Calculated properties

Formula; Symmetry; Functional; Result
GaV6Si; No. 200; r²SCAN; "electric field gradient Vzz at V 3.17 ×10²¹ V/m²; electric field gradient asymmetry η at the vanadium nucleus 0.25; magnitude of e²qQ/h at the V site 3.98 MHz; highest V NQR frequency 0.849 MHz; electric field gradient Vzz at Ga 0.00 ×10²¹ V/m²; electric field gradient Vzz at Si 0.00 ×10²¹ V/m²"
Au3PtIr2La6; No. 12; r²SCAN; "average QTAIM charge of La 1.50 e; average QTAIM charge of Ir -1.85 e; average QTAIM charge of Pt -1.63 e; average QTAIM charge of Au -1.23 e"
RhInMgO4; No. 91; r²SCAN; calculated bandgap energy 1.88 eV
Pb2O3; P21/c; r²SCAN; "bandgap pressure coefficient αP 19.3 meV/GPa; calculated V(dE_g/dV) -1.49 eV; calculated V(∂Eg^dir/∂V) -0.56 eV; hydrostatic bulk modulus 77.5 GPa"